First-principles data

Task: estimate the DFT (r2SCAN) result for Ga on Si's site next to interstitial C in diamond cubic Si (Fd-3m) (charge 0, C2v symmetry, atom: the defect's C, with 2 Si and 1 Ga as neighbours).
Answer: largest eigenvalue of the on-site force-constant matrix (all other atoms held fixed) 33.1 eV/Å², middle eigenvalue of the on-site force-constant matrix with all other atoms held fixed 17.3 eV/Å² and on-site force constant along the softest direction (all other atoms fixed) 3.25 eV/Å²